We ran r²SCAN on the (0001) surface of Zr3Ru3Ge2Si (P-62m) (ending in Zr3Si over Ru3Ge2) and found that its workfunction is 3.83 eV.
When S on Ge's site in Ge4Se3S (P-1) (site 2i at 0.24 0.87 0.38) is calculated with r2SCAN+rVV10 with HSE06 band edges, the (-2/0) level relative to the valence band maximum is 0.61 eV and the (-2/0) level's depth below the conduction band minimum is 0.84 eV.